{"compound": "Ag4Al2Ga", "space_group": "Pm", "method": "BEEF-vdW", "remark": "doubtful: it includes the strain energy of another functional's geometry", "E_f [eV/atom]": 0.02}
{"compound": "MnPdTe", "space_group": "R3m", "system": "vanadium atom occupying a Mn lattice site, substitution level 1/8", "method": "rMS-RPBEl", "remark": "doubtful: it includes the strain energy of another functional's geometry", "substitution energy E_sub [eV]": 0.80}